First-principles data

## B substituting for Ge at the NiGe(010)/Ge(001) interface, 1.55 x 10^14 cm^-2
HSE results
remark: an idealized interface; the same calculation in r2SCAN failed its lab check
electron barrier: 0.69 eV
hole barrier: 0.06 eV

## Cu(100) on top of SrTiO3(100)
r²SCAN+rVV10 results
shortest distance across: 2.05 Å
interface dipole: 0.60 eV

## HfO2(001) (tetragonal zirconia type)/Ni(111) interface
r²SCAN+rVV10 with HSE06 band edges results
electron barrier: 2.00 eV
observed: Ni on HfO2: Schottky barrier for electrons = 3.4 eV (ALD film on (100) Si, internal photoemission)

## Pbca HfO2(010) on I41/a AgTcO4(001)
r²SCAN+rVV10 with HSE06 band edges results
valence offset (film less substrate): -0.45 eV
conduction offset (film less substrate): 3.04 eV

## ZnGeP2(110) covered by CuGaSe2(110)
r²SCAN+rVV10 with dielectric-dependent hybrid r²SCAN band edges results
remark: not checked against measurements
valence offset (film less substrate): 0.07 eV
conduction offset (film less substrate): -0.49 eV

## Hf0.1Ge0.9O2 gate dielectric on GaN
r²SCAN results
remark: a learned potential made the glass
insulator density: 3.778 g/cm³
insulator's optical permittivity: 2.525

## AgGaSe2(110) covered by MgGeAs2(110)
r²SCAN+rVV10 with HSE06 band edges results
remark: not checked against measurements
valence offset (film less substrate): 0.36 eV
conduction offset (film less substrate): 0.48 eV

## ZrRuSi/Ge(111)
r²SCAN with HSE06 band edges results
remark: this method failed its lab check
electron barrier: 0.50 eV
hole barrier: 0.15 eV

## P4/nmm LaCuOS(102) on F-43m AlP(100)
r²SCAN+rVV10 results
work of separation: 1.35 J/m²
shortest distance across: 1.76 Å
interface dipole: -1.45 eV

## Al(110) on top of cubic GaN(110)
r²SCAN+rVV10 results
shortest distance across: 1.86 Å
interface dipole: -0.34 eV

## CuInSe2(110) covered by AlAs(110)
HSE results
valence offset (film less substrate): -0.26 eV

## YGa2/InGaP2(110)
r²SCAN with HSE06 band edges results
remark: this method failed its lab check
electron barrier: 0.54 eV
hole barrier: 1.20 eV

## ZrO2 with a crystalline Ta3Nb overlayer, with 7 O/nm² at the interface
r²SCAN results
remark: a learned potential made the glass; this method failed its lab check
effective work function: 3.734 eV

## Pm-3m RuAl(110) on Fm-3m YSe(100)
r²SCAN+rVV10 results
work of separation: 2.23 J/m²
shortest distance across: 2.58 Å
contact potential: 2.08 eV

## fluorite-type CdF2(110)/Pt3Sn(111) interface
r²SCAN+rVV10 results
spacing: 2.44 Å

## SrZrO3/Ca0.5Sr0.5HfO3 heterojunction, coherently strained to (001)-oriented LaSc0.75In0.25O3
a dielectric-dependent hybrid + SOC results
remark: this method failed a lab check: barrier for electrons
electron barrier from the first layer into the second: 0.633 eV

## zircon-type HfSiO4(100)/W(110) interface
r²SCAN+rVV10 with HSE06 band edges results
electron barrier: 2.53 eV

## HgCdTe2(001) [zincblende (100)] on top of CdZnTe2(001) [zincblende (100)], fit 2
r²SCAN+rVV10 results
work of separation: 1.50 J/m²
shortest distance across: 2.65 Å
interface dipole: -0.05 eV

## BaMoO3(100) on top of Sc2Si2O7(110)
r²SCAN+rVV10 results
shortest distance across: 2.07 Å
interface dipole: -0.60 eV

## Sn0.0625Ge0.9375/Ge0.4375Si0.5625 heterojunction, coherently strained to (001)-oriented Ge
HSE06 + SOC results
electron barrier from the first layer into the second: -0.354 eV
hole barrier from the first layer into the second: 0.448 eV
calculated first layer's gap: 0.546 eV
calculated second layer's gap: 0.640 eV

## RuB2(110) on top of MgPd(110)
r²SCAN+rVV10 results
work of separation: 3.28 J/m²
shortest distance across: 2.14 Å
contact potential: 1.39 eV

## RhTe2/Si(100)
r²SCAN with HSE06 band edges results
remark: this method failed its lab check
electron barrier: 0.72 eV
hole barrier: 0.40 eV

## HfO2 with a crystalline AlW overlayer
r²SCAN results
remark: a learned potential made the glass; this method failed its lab check
effective work function: 3.679 eV

## Dy2O3(110) covered by Gd2O3(110)
r²SCAN+rVV10 with HSE06 band edges results
remark: 4f levels left out
valence offset (film less substrate): 0.06 eV
conduction offset (film less substrate): -0.04 eV

## Ni3Si on Si(111), with segregated N
r²SCAN with HSE06 band edges results
remark: this method failed its lab check
electron barrier: 0.59 eV
hole barrier: 0.53 eV

## AlSb/Al0.5625Ga0.4375As0.125Sb0.875 heterojunction, coherently strained to (001)-oriented AlSb
HSE06 + SOC results
electron barrier from the first layer into the second: -0.189 eV
hole barrier from the first layer into the second: -0.211 eV
calculated first layer's gap: 1.543 eV
calculated second layer's gap: 1.144 eV

## TiAl2/β-Ga2O3(010)
r²SCAN results
interface energy: 0.28 J/m²

## BaZrO3(100) covered by cubic BN(100)
r²SCAN+rVV10 with HSE06 band edges results
valence offset (film less substrate): 1.57 eV
conduction offset (film less substrate): 2.68 eV

## LaSn3/ZnO(10-10)
r²SCAN results
interface energy: -0.87 J/m²

## Al2O3(100) (β-gallia type)/TiAl(101) interface
r²SCAN+rVV10 with HSE06 band edges results
electron barrier: 2.36 eV

## Y0.7B0.3O1.5 gate dielectric on 4H-SiC
dielectric-dependent PBE0 results
remark: a learned potential made the glass
calculated insulator gap: 6.491 eV

## MgS/Sn0.03125Ge0.96875 heterojunction, coherently strained to (110)-oriented GaAs
HSE06 + SOC results
remark: this method failed a lab check: barrier for electrons
electron barrier from the first layer into the second: -0.577 eV